DFT results

At the OFR2 level, Na4H2O2BrCl in Pm, monoclinic shows a mixing enthalpy with respect to P21/m Na2HOCl and P21/m Na2HOBr of 4.594 meV atom⁻¹.